Simulation summary

According to r²SCAN, Ba7Mo4Tc4O24 (P-43m) has an atomic volume of 13.2 Å³ per atom.
According to r²SCAN, PtAu2MoO6 (Cmc21) has an atomic volume of 13.0 Å³ per atom.
According to r²SCAN, LiSbN2 (I-42d) has an atomic volume of 13.2 Å³ per atom.
According to GGA-PBEsol, Fe4ZrMg (No. 216) has an atomic volume of 13.2 Å³ per atom.
At the r²SCAN+U+rVV10 level, VSn2O6 (No. 31) shows an atomic volume of 11.2 Å³ per atom.
At the optB86b-vdW level, Pb2Ra5Te4 (No. 166) shows an atomic volume of 44.4 Å³ per atom.
According to r²SCAN, Ru40MoSi39 (No. 87) has an atomic volume of 12.4 Å³ per atom.
At the r²SCAN level, Si3B10C (Cm) shows an atomic volume of 9.6 Å³ per atom.
According to r²SCAN+rVV10, NbSeF2 (R32) has an atomic volume of 19.9 Å³ per atom.
At the r²SCAN level, Bi2PdSr (No. 129) (spin-paired calculation) shows an atomic volume of 28.9 Å³ per atom.
According to r²SCAN, RhN3O6 (No. 146) has an atomic volume of 11.6 Å³ per atom.
At the r²SCAN+rVV10 level, Sb2SiSe5 (P21/m) shows an atomic volume of 27.9 Å³ per atom.
According to r²SCAN+rVV10, RuTeS (No. 164) has an atomic volume of 21.4 Å³ per atom.
According to r²SCAN, Al2Fe (No. 70) has an atomic volume of 14.2 Å³ per atom.
At the r²SCAN level, Ru2BaO7 (No. 40) shows an atomic volume of 13.2 Å³ per atom.
According to r²SCAN, CoCuSe2 (No. 8) has an atomic volume of 20.4 Å³ per atom.